r2SCAN predicts that AgMg2InS4 (Cm) has a magnetic moment of 0.00 μB per atom.
PBE predicts that Nb4FeSi (P4/mcc) has a magnetic moment of 0.00 μB per atom.